Computed values

With r²SCAN with spin–orbit coupling, we obtain for Cu2InAlSe4 (I-42m) (remark: The undoped crystal's own electrons and holes change the coefficient by 10 μV/K or more up to 10¹⁹ per cm³ at 600 K and up to 10¹⁹ at 900 K, and the second set's often at heavier doping and lower temperature too. Those values, of which some even have their sign reversed, hang on the gap, and on giving electrons and holes the same relaxation time. r2SCAN usually makes a gap too narrow. HSE06 gives these bands a gap of 1.14 eV) an intrinsic a-axis thermopower at room temperature of -506 μV/K, an intrinsic a-axis thermopower at 600 K of -242 μV/K, an intrinsic a-axis thermopower at 900 K of -158 μV/K, an intrinsic c-axis thermopower at room temperature of -546 μV/K, an intrinsic c-axis thermopower at 600 K of -257 μV/K and an intrinsic c-axis thermopower at 900 K of -167 μV/K.
With r2SCAN, we obtain for K1 Na1 O2 Zn1 (C2/c, #15) an ion-clamped dielectric constant of 3.08, an ionic permittivity of 10.2, a refractive index of 1.76, a Δn of 0.114, a sub-bandgap reflectance of 0.075 and an α_e of 7.31 Å³ per formula unit.
Calculations on Ca2 Cu1 O8 Rh3 (Cm, #8) with r2SCAN yield an average self-force constant of Ca of 146 N/m, an average self-force constant of Cu of 152 N/m, an average self-force constant of Rh of 490 N/m and an average self-force constant of O of 205 N/m.
Calculations on Na5 Np1 O6 (C2/m, #12) with HSE06 yield an ion-clamped dielectric constant of 3.03, a refractive index of 1.74, a Δn of 0.024, a sub-bandgap reflectance of 0.073 and an α_e of 14.8 Å³ per formula unit.
With r²SCAN+U, we obtain for F4 Mg1 Ni1 (I41md, #109) a ΔE_f of -3.1 eV/atom.
With r2SCAN, we obtain for Nb1 Pd2 (Immm, #71) an upper limit of the phonon spectrum of 241 cm-1, an average phonon wavenumber of 152 cm-1, a Debye temperature θ_D from the average phonon frequency of 291 K, a largest phonon DOS gap of 0 cm-1, a zero-point energy (ZPE) of 28.2 meV per atom and a constant-volume specific heat capacity at 298 K of 0.233 J/g·K.
Calculations on RbSnSe2S (P-1) with r²SCAN+rVV10 (remark: without LO-TO splitting) yield an ω_max(Γ) of 349 cm-1.
With r2SCAN, we obtain for TiRuRhAl (F-43m) a phonon free energy at 50 K of 44 meV per atom, a phonon free energy at 100 K of 43 meV per atom, a phonon free energy at 200 K of 32 meV per atom, a phonon free energy at 298 K of 11 meV per atom, a phonon free energy at 600 K of -94 meV per atom and a phonon free energy at 1000 K of -290 meV per atom.